Task: estimate the SevenNet-0 (machine-learned potential) result for YIrMg (Imma).
Answer: G_VRH 21.23 GPa, Young's modulus (Voigt–Reuss–Hill average) 58.89 GPa and highest Gamma-point phonon wavenumber of the calculated cell 306.0 1/cm

Task: estimate the MACE-MPA-0 (machine-learned potential) result for CdMgO2 (P-4m2).
Answer: G_VRH 30.26 GPa, Young's modulus (Voigt–Reuss–Hill average) 82.18 GPa, c11 152.3 GPa, c12 48.00 GPa, c13 86.17 GPa and c33 121.6 GPa

Q: What does PET-MAD-S 1.6 (machine-learned potential) give for In4AsPSb2 (P-42m) (m/n superlattice, m = 1, n = 1)?
A: The G_VRH is 22.58 GPa and the Young's modulus (Voigt–Reuss–Hill average) is 58.99 GPa.

Task: estimate the MACE-MPA-0 (machine-learned potential) result for PdCo4 (C2/m).
Answer: G_VRH 93.84 GPa, Young's modulus (Voigt–Reuss–Hill average) 240.6 GPa, highest Gamma-point phonon wavenumber of the calculated cell 223.1 1/cm, Poisson's ratio from the Hill-averaged bulk and shear moduli 0.282, longitudinal wave speed cL in a polycrystal 5.704 km/s and polycrystalline transverse sound velocity 3.143 km/s

Q: What does PET-OMat-S (machine-learned potential) give for Hf2ZrCN2 (P3m1)?
A: The G_VRH is 151.4 GPa, the Young's modulus (Voigt–Reuss–Hill average) is 372.7 GPa, the c11 is 431.9 GPa, the c12 is 126.7 GPa, the c13 is 139.8 GPa and the c33 is 398.9 GPa.

Q: What does MACE-MPA-0 (machine-learned potential) give for Cu2OSe (C2) (remark: doubtful)?
A: The G_VRH is 9.35 GPa, the Young's modulus (Voigt–Reuss–Hill average) is 26.95 GPa, the Poisson's ratio from the Hill-averaged bulk and shear moduli is 0.442, the longitudinal wave speed cL in a polycrystal is 3.856 km/s, the polycrystalline transverse sound velocity is 1.248 km/s and the Debye temperature derived from elastic moduli is 170.2 K.

Task: estimate the MACE-MPA-0 (machine-learned potential) result for HfTiH4 (P4/nmm) (m/n superlattice, m = 2, n = 2) (remark: doubtful: it relaxed to a cell whose proportions differ from the given one's by over 8%).
Answer: G_VRH 58.35 GPa, Young's modulus (Voigt–Reuss–Hill average) 156.9 GPa, Poisson's ratio from the Hill-averaged bulk and shear moduli 0.345, longitudinal wave speed cL in a polycrystal 5.550 km/s, polycrystalline transverse sound velocity 2.702 km/s and Debye temperature derived from elastic moduli 452.3 K

Q: What does MACE-MPA-0 (machine-learned potential) give for Mn6ZnHgCN (P4/mmm) (m/n superlattice, m = 2, n = 2)?
A: The G_VRH is 75.16 GPa, the Young's modulus (Voigt–Reuss–Hill average) is 189.0 GPa, the c11 is 221.3 GPa, the c12 is 82.54 GPa, the c13 is 83.93 GPa and the c33 is 224.5 GPa.

Q: What does PET-OMat-S (machine-learned potential) give for Zr2NiPtGe2 (P-4m2) (m/n superlattice, m = 1, n = 1)?
A: The G_VRH is 69.14 GPa and the Young's modulus (Voigt–Reuss–Hill average) is 178.1 GPa.

Task: estimate the PET-OMAD-S (machine-learned potential) result for YSc2N3 (P-3m1).
Answer: G_VRH 146.3 GPa, Young's modulus (Voigt–Reuss–Hill average) 348.1 GPa, c11 379.1 GPa, c12 94.48 GPa, c13 87.11 GPa and c33 388.6 GPa

Q: What does MACE-MPA-0 (machine-learned potential) give for Fe2TeSeS2 (Pm) (1 + 1 superlattice)?
A: The G_VRH is 63.82 GPa, the Young's modulus (Voigt–Reuss–Hill average) is 156.7 GPa, the highest Gamma-point phonon wavenumber of the calculated cell is 313.4 1/cm, the Poisson's ratio from the Hill-averaged bulk and shear moduli is 0.228, the longitudinal wave speed cL in a polycrystal is 5.225 km/s and the polycrystalline transverse sound velocity is 3.103 km/s.

Q: What does PBE+D3(BJ) give for HfZrS2Se2 (P3m1) (m/n superlattice, m = 1, n = 1)?
A: The G_VRH is 27.25 GPa, the Young's modulus (Voigt–Reuss–Hill average) is 66.08 GPa, the c11 is 129.0 GPa, the c12 is 25.56 GPa, the c13 is 9.13 GPa and the c33 is 45.92 GPa.

Q: What does PET-OMAD-S (machine-learned potential) give for Pb4GeCSn2 (P3m1) (1 + 1 superlattice)?
A: The G_VRH is 7.91 GPa, the Young's modulus (Voigt–Reuss–Hill average) is 22.22 GPa, the c11 is 45.51 GPa, the c12 is 35.39 GPa, the c13 is 30.42 GPa and the c33 is 64.09 GPa.

Task: estimate the SevenNet-l3i5 (machine-learned potential) result for TiCrNi2Sb2 (R3m).
Answer: G_VRH 46.67 GPa, Young's modulus (Voigt–Reuss–Hill average) 124.6 GPa, c11 184.7 GPa, c12 93.62 GPa, c13 98.91 GPa and c33 180.4 GPa

Task: estimate the PET-OMat-S (machine-learned potential) result for Ru2Co3Ni3 (P-4m2).
Answer: G_VRH 93.34 GPa, Young's modulus (Voigt–Reuss–Hill average) 237.1 GPa, c11 240.0 GPa, c12 129.1 GPa, c13 139.8 GPa and c33 252.8 GPa

Task: estimate the PET-MAD-S 1.6 (machine-learned potential) result for HfTiC2 (P4/mmm).
Answer: G_VRH 176.6 GPa, Young's modulus (Voigt–Reuss–Hill average) 418.7 GPa and highest Gamma-point phonon wavenumber of the calculated cell 717.4 1/cm

Q: What does PBE give for La2SbF2Br (P4mm)?
A: The G_VRH is 19.07 GPa, the Young's modulus (Voigt–Reuss–Hill average) is 51.41 GPa, the c11 is 92.81 GPa, the c12 is 34.75 GPa, the c13 is 44.26 GPa and the c33 is 76.20 GPa.

Task: estimate the SevenNet-l3i5 (machine-learned potential) result for NaAlS2 (P3m1).
Answer: G_VRH 11.28 GPa, Young's modulus (Voigt–Reuss–Hill average) 30.29 GPa, c11 53.71 GPa, c12 29.51 GPa, c13 17.18 GPa and c33 54.77 GPa

Q: What does PET-OMAD-S (machine-learned potential) give for HfTiZr2N4 (P-6m2) (m/n superlattice, m = 1, n = 1)?
A: The G_VRH is 143.8 GPa, the Young's modulus (Voigt–Reuss–Hill average) is 360.4 GPa, the c11 is 447.1 GPa, the c12 is 153.5 GPa, the c13 is 124.7 GPa and the c33 is 490.4 GPa.

Task: estimate the MACE-MPA-0 (machine-learned potential) result for Hg4Se2TeS (P3m1) (m/n superlattice, m = 1, n = 1).
Answer: G_VRH 13.26 GPa, Young's modulus (Voigt–Reuss–Hill average) 35.77 GPa, c11 58.16 GPa, c12 33.61 GPa, c13 26.36 GPa and c33 65.19 GPa

Q: What does SevenNet-0 (machine-learned potential) give for Cu4CoNiSn2 (Amm2) (m/n superlattice, m = 1, n = 1)?
A: The G_VRH is 29.77 GPa, the Young's modulus (Voigt–Reuss–Hill average) is 83.04 GPa and the highest Gamma-point phonon wavenumber of the calculated cell is 224.3 1/cm.

Q: What does PET-OMat-S (machine-learned potential) give for CoNiSi2Ge2 (P4mm) (m/n superlattice, m = 1, n = 1)?
A: The G_VRH is 38.38 GPa, the Young's modulus (Voigt–Reuss–Hill average) is 104.9 GPa and the highest Gamma-point phonon wavenumber of the calculated cell is 327.8 1/cm.

Q: What does PET-OMat-S (machine-learned potential) give for LaYRh2As2 (Imm2) (m/n superlattice, m = 1, n = 1)?
A: The G_VRH is 22.43 GPa, the Young's modulus (Voigt–Reuss–Hill average) is 62.90 GPa, the highest Gamma-point phonon wavenumber of the calculated cell is 255.5 1/cm, the Poisson's ratio from the Hill-averaged bulk and shear moduli is 0.402, the longitudinal wave speed cL in a polycrystal is 4.253 km/s and the polycrystalline transverse sound velocity is 1.720 km/s.

Task: estimate the PET-OMat-S (machine-learned potential) result for CrNiAs (Pmm2).
Answer: G_VRH 21.07 GPa, Young's modulus (Voigt–Reuss–Hill average) 58.93 GPa and highest Gamma-point phonon wavenumber of the calculated cell 297.2 1/cm